Calculated properties

Calculations on monoclinic Ba2SnSbAs [P21/m] with HSE06+SOC yield an intrinsic carrier concentration at 300 K of 3.9e+16 cm⁻³, an intrinsic carrier concentration at 600 K of 1.7e+18 cm⁻³ and an intrinsic carrier concentration at 900 K of 7.9e+18 cm⁻³.
With HSE06+SOC, we obtain for monoclinic CuAuS4 [P2/c] an intrinsic carrier concentration at 600 K of 7.5e+16 cm⁻³ and an intrinsic carrier concentration at 900 K of 1.8e+18 cm⁻³.